Calculated properties

When Rh₈AgW₃ in P-1, No. 2 (middle pair) is calculated with vdW-DF3-opt1 (remark: doubtful: it includes the strain energy of another functional's geometry), the interaction energy of the pair (negative for attraction) is -0.083 eV.
We ran HSE06 on Mo₈SrC₉ in R3m, No. 160 (far pair) (remark: doubtful: it includes the strain energy of another functional's geometry) and found that its interaction energy of the pair (negative for attraction) is -0.885 eV.
When Al₆Pt₉Pd in Cm, No. 8 (middle pair) is calculated with HSE06 (remark: doubtful: it includes the strain energy of another functional's geometry), the interaction energy of the pair (negative for attraction) is -0.006 eV.
We ran B1WC on Cd₉Se₃Te₅S in P31m, No. 157 (close pair) (remark: doubtful: it includes the strain energy of another functional's geometry) and found that its interaction energy of the pair (negative for attraction) is 0.109 eV.
When Pb₄O₇Br in P1, No. 1 (middle pair) is calculated with CHGNet 0.3.0 (machine-learned potential), the interaction energy of the pair (negative for attraction) is -0.386 eV.
We ran HSE06 on Ga₉Au₂Cu₁₀Mg₃Ca₆ in C2, No. 5 (middle pair) (remark: doubtful: it includes the strain energy of another functional's geometry) and found that its interaction energy of the pair (negative for attraction) is -0.003 eV.
When Al₇Ti₄Ge in C2, No. 5 (middle pair) is calculated with PET-OMAD-S (machine-learned potential), the interaction energy of the pair (negative for attraction) is 0.072 eV.
We ran r2SCAN-L on MoW₂HfSi₇As in Cmmm, No. 65 (far pair) (remark: doubtful: it includes the strain energy of another functional's geometry) and found that its interaction energy of the pair (negative for attraction) is 0.093 eV.
We ran r²SCAN on IrY₄Si₇ in P-6m2, No. 187 (middle pair) (remark: doubtful: the cell, or its vacuum, may be too small for this result) and found that its interaction energy of the pair (negative for attraction) is 0.899 eV.
We ran vdW-DF-cx on In3Si3PTe8 in C2/m (far pair) (remark: doubtful: it includes the strain energy of another functional's geometry) and found that its interaction energy of the pair (negative for attraction) is -0.086 eV.
When Mg₈PSe₇ in Cm, No. 8 (far pair) is calculated with r2SCAN+D3(BJ) (remark: doubtful: it includes the strain energy of another functional's geometry), the interaction energy of the pair (negative for attraction) is -0.035 eV.
When Sn₉Cu₁₀Cd₂Au₃La₆ in C2, No. 5 (close pair) is calculated with PET-OMAD-S (machine-learned potential), the interaction energy of the pair (negative for attraction) is -0.177 eV.
When IrAl₇Pd₈ in P1, No. 1 (far pair) is calculated with HISS (remark: doubtful: it includes the strain energy of another functional's geometry), the interaction energy of the pair (negative for attraction) is -0.484 eV.
We ran SevenNet-l3i5 (machine-learned potential) on Mg7CuPb4 in Imm2 (middle pair) and found that its interaction energy of the pair (negative for attraction) is 0.041 eV.
When Ba2Pd4SbS7 in P1 (middle pair) is calculated with MACE-MPA-0 (machine-learned potential) (remark: doubtful: the cells may differ in a second way, such as a distortion that only some of them made, so their differences needn't come from the stated change), the interaction energy of the pair (negative for attraction) is -0.476 eV.
When Bi₃Sb₉Se₁₀Cl₂Te₆ in P1, No. 1 (far pair) is calculated with HSE06+D3(BJ) (remark: doubtful: it includes the strain energy of another functional's geometry), the interaction energy of the pair (negative for attraction) is -0.343 eV.
When W₄SiSe₇ in P-6m2, No. 187 (close pair) is calculated with PET-OMat-S (machine-learned potential) (remark: doubtful: it includes the strain energy of another functional's geometry), the interaction energy of the pair (negative for attraction) is -0.699 eV.
When Tl5HgNb2S8 in C2 (close pair) is calculated with rMS-RPBEl (remark: doubtful: it includes the strain energy of another functional's geometry), the interaction energy of the pair (negative for attraction) is -0.930 eV.
When Nb7B6S in C2 (middle pair) is calculated with r2SCAN+SOC (remark: doubtful: it includes the strain energy of another functional's geometry), the interaction energy of the pair (negative for attraction) is 0.336 eV.
We ran GFN1-xTB (tight binding) on Ga₁₀Zn₂In₃P₁₅ in P1, No. 1 (close pair) and found that its interaction energy of the pair (negative for attraction) is 0.074 eV.
When MoCu₇Au₈ in Cmmm, No. 65 (far pair) is calculated with PBEsol (remark: doubtful), the interaction energy of the pair (negative for attraction) is -0.133 eV.
We ran rVV10 on RhGa₈Se₇ in P-3m1, No. 164 (far pair) (remark: doubtful) and found that its interaction energy of the pair (negative for attraction) is -0.916 eV.
We ran vdW-DF2 on Ni₂Zn₁₀Ag₁₅Au₆ in P1, No. 1 (far pair) (remark: doubtful: it includes the strain energy of another functional's geometry) and found that its interaction energy of the pair (negative for attraction) is 0.096 eV.
When GaAl₁₁Cu₂Ti₂ in P1, No. 1 (close pair) is calculated with HISS (remark: doubtful: it includes the strain energy of another functional's geometry), the interaction energy of the pair (negative for attraction) is -0.153 eV.
We ran r2SCAN+SOC on Ga₅In₂GeP₂Sb₆ in P1, No. 1 (close pair) (remark: doubtful: it includes the strain energy of another functional's geometry) and found that its interaction energy of the pair (negative for attraction) is -0.188 eV.
When Ga₄B₄P₅TeSb₂ in P1, No. 1 (middle pair) is calculated with HSE06 (remark: doubtful: it includes the strain energy of another functional's geometry), the interaction energy of the pair (negative for attraction) is 0.249 eV.
When Ga₇LiNb₁₀ in Cm, No. 8 (close pair) is calculated with r²SCAN (remark: doubtful: the cells may differ in a second way, such as a distortion that only some of them made, so their differences needn't come from the stated change), the interaction energy of the pair (negative for attraction) is -1.013 eV.
We ran LDA on CdZn₁₅S₁₀Te₆ in P3m1, No. 156 (far pair) (remark: doubtful: it includes the strain energy of another functional's geometry) and found that its interaction energy of the pair (negative for attraction) is -0.047 eV.
We ran SOGGA on AlGa₇SiAs₇ in P1, No. 1 (close pair) (remark: doubtful: it includes the strain energy of another functional's geometry) and found that its interaction energy of the pair (negative for attraction) is 0.002 eV.
We ran r²SCAN on Sn₅InGe₆Si₄ in P1, No. 1 (far pair) (remark: doubtful: the reference from which the result counts may be unsound) and found that its interaction energy of the pair (negative for attraction) is 0.156 eV.
We ran r²SCAN on Ni₁₇Si in P-6m2, No. 187 (far pair) (remark: doubtful: it includes the strain energy of another functional's geometry) and found that its interaction energy of the pair (negative for attraction) is -0.077 eV.
We ran PET-OMAD-S (machine-learned potential) on ScMg₁₁B₄N₁₂ in Cm, No. 8 (far pair) and found that its interaction energy of the pair (negative for attraction) is 1.162 eV.